Computed values

According to r2SCAN, the neutral point defect Vac<sub>Pt</sub> in orthorhombic LaPtGa [Pnma] (Pt-rich chemical potentials) has an E<sub>f</sub> (unrelaxed) of 2.98 eV and a Δμ<sub>tot</sub> of 0.0 μ_B. According to r2SCAN, the neutral point defect Vac<sub>In</sub> in hexagonal LaInO<sub>3</sub> [P6<sub>3</sub>cm] (In-rich chemical potentials) has an E<sub>f</sub> (unrelaxed) of 9.84 eV and a Δμ<sub>tot</sub> of 1 μ_B. According to r2SCAN, the neutral point defect Vac<sub>C</sub> in rhombohedral Ti<sub>5</sub>CN<sub>4</sub> [R-3m] (C-rich chemical potentials) has an E<sub>f</sub> (unrelaxed) of 1.83 eV and a Δμ<sub>tot</sub> of 0.0 μ_B. At the r2SCAN+U level, the neutral point defect Vac<sub>O</sub> in cubic CaNi<sub>7</sub>O<sub>12</sub> [Im-3] (O-rich chemical potentials) shows an E<sub>f</sub> (unrelaxed) of 1.98 eV and a Δμ<sub>tot</sub> of 2 μ_B. At the r2SCAN level, the neutral point defect Vac<sub>B</sub> in orthorhombic CaRh<sub>2</sub>B<sub>2</sub> [Fddd] (B-rich chemical potentials) shows an E<sub>f</sub> (unrelaxed) of 1.90 eV and a Δμ<sub>tot</sub> of 0.0 μ_B. At the r2SCAN level, a neutral Ti vacancy in Heusler Fe2TiSn [Fm-3m] (Ti-rich) (remark: ends as Fe on Ti's site beside a vacancy of Fe) shows an E<sub>f</sub> (unrelaxed) of 2.14 eV and a Δμ<sub>tot</sub> of 0.1 μ_B. At the r2SCAN+rVV10 level, a neutral In vacancy in InBi [P4/nmm] (In-rich) (remark: ends as Bi on In's site beside a vacancy of Bi) shows an E<sub>f</sub> (unrelaxed) of 1.49 eV. At the r2SCAN+rVV10 level, a neutral Zn vacancy in CdZn4Te4S [Imm2] (site 4d at 0 0.2 0.05, Zn-rich) shows an E<sub>f</sub> (unrelaxed) of 2.95 eV and a Δμ<sub>tot</sub> of 0.0 μ_B.